Calculations on an unsupported 8-cation-layer slab model of the (01-12) surface of α-Al2O3 (corundum, R-3c) (indexed on a 4.8 × 4.8 × 13.0 Å cell, with 3 H2O taken up on each face per 24 Å² cell) with r2SCAN on r2SCAN+rVV10 geometries (remark: not checked against measurements) yield an energy above the bulk α polymorph (corundum, R-3c) plus free H2O at 0 K of -120.4 meV per cation.